Calculated properties

crystal & system & theory & remark & energy of the transition state with respect to the separated reactants (free molecule and glass) [eV] & barrier to reaction from the molecule's energetically most favourable state beside the bond [eV] \\
\hline
Si$_{44}$O$_{66}$ model of amorphous SiOₓ with x = 1.5 & reaction Si-O + H2 → Si-H + H-O of one molecule with one Si-O bond, for one 1.66 Å bond between the attacked Si (bound to 2 O, 2 Si) and the leaving O (bound to 2 Si, bond angle 147°), selected for a low-energy transition state & rev-vdW-DF2 on r²SCAN+rVV10 geometries & barely checked against measurements; the glass is a bond-switching model; probably about 0.2 eV too low, to judge by coupled cluster on molecules & 1.78 & 1.92 \\